Task: estimate the SevenNet-l3i5 (machine-learned potential) result for GeInO7ScSi (P1).
Answer: volume 12.6 Å³ per atom

Task: estimate the r2SCAN meta-GGA result for Al6CuIrMo (I4mm).
Answer: density of states within about 0.2 eV of the Fermi level 0.384 states/eV per atom

Q: What does rSCAN give for Hf2O8VZr (Pmm2)?
A: The magnetic moment is 0.08 μB per atom.

Q: What does GFN1-xTB (tight binding) give for wurtzite indium(III) arsenide?
A: The lowest optical phonon at the zone centre (negative if imaginary) is 14.98 cm⁻¹.

Q: What does DFT-LDA give for CdPbSSe (Amm2)?
A: The formation energy is -0.36 eV per atom.

Q: What does PET-OMAD-S (machine-learned potential) give for MoRu11 (R32) (+1% uniaxial deformation along [1-100])?
A: The volume is 13.5 Å³ per atom.

Q: What does DFT (PBEsol) give for 2H-gallium(III) arsenide (+2.4% uniaxial deformation along [0001])?
A: The lowest optical phonon at the zone centre (negative if imaginary) is 59.41 cm⁻¹.

Q: What does CHGNet 0.3.0 (machine-learned potential) give for SnSi3Ge4 (Amm2) (remark: without LO-TO splitting)?
A: The highest zone-center phonon is 271 cm⁻¹.